When the (100) face of UIr2Ge2 [P4/nmm, No. 129] (8.3 Å slab) is calculated with DFT-LDA (remark: not the ground state), the DOS within ~0.2 eV of EF is 1.592 states/eV per atom and the spin polarization near the Fermi level is 71.47 %.